* monoclinic Sc₂Bi₂Sb₂Te₉ (space group Cm, monoclinic), at 2 GPa: r²SCAN+D3(BJ) cell volume per atom 31 A^3/atom
* monoclinic KOsOBr₄ (space group C2/m, monoclinic): r²SCAN+D3(BJ) lattice parameter a 13.02 Å, b 3.704 Å, c-axis lattice parameter 7.691 Å, mass density 5.317 g cm⁻³, mean nearest-neighbour (NN) spacing 2.431 Å, lattice angle β of the conventional cell 107.9 degrees
* PbFCl, 2D form: GGA-PBEsol electron band mass 0.54 m0
* hexagonal HfCuGe (hafnium copper germanide) (space group P6₃/mmc, hexagonal): rVV10 (remark: doubtful: it includes the strain energy of another functional's geometry) E_f -0.4 eV/atom